DFT (r2SCAN) run on PtCu4 in I4/mmm finished: volume = 12.3 Å³/atom
PET-OMat-S (machine-learned potential) run on Zr2VC in P63/mmc finished: volume = 16.3 Å³/atom
DFT (r2SCAN) run on ScCu2AlGa2 intermetallic in Cccm, No. 66 finished: volume = 15.3 Å³/atom
DFT (r2SCAN) run on V3GeO8 in Immm, No. 71 finished: volume = 9.7 Å³/atom
DFT (r2SCAN) run on Ti2NiSi2 in P4/mbm finished: volume = 13.7 Å³/atom
r2SCAN+D3(BJ)-ATM run on AgAl7 intermetallic in R-3m, No. 166 finished: volume = 15.9 Å³/atom
DFT-PBEsol run on hafnium zirconium nitride (Hf2ZrN) in C2/m, No. 12 finished: volume = 17.2 Å³/atom
DFT (r2SCAN) run on magnesium zinc oxide (Mg3ZnO4) in Imm2, No. 44 finished: volume = 11.1 Å³/atom
DFT-PBEsol run on TiAl3Co2Cu4 in Amm2 finished: volume = 12.1 Å³/atom
DFT-PBEsol run on VNi2Zn3 intermetallic in P4/mmm, No. 123 finished: volume = 12.0 Å³/atom
SCAN+rVV10 run on ZrClBr2 in Cmcm finished: volume = 29.2 Å³/atom
DFT (LDA) run on Cs2Sb2Al2O7 in P-3m1, No. 164 finished: volume = 18.3 Å³/atom
HSE06+D3 run on OsHCl6 in C2/m, No. 12 finished: volume = 25.2 Å³/atom
DFT (LDA) run on Li2CdSiSe4 in I-42m finished: volume = 22.7 Å³/atom
hybrid DFT (HSE06) run on Cs5CuBi2 intermetallic in R-3m, No. 166 finished: volume = 47.7 Å³/atom
DFT (r2SCAN) run on MgLaZnIn intermetallic in F-43m, No. 216 finished: volume = 24.5 Å³/atom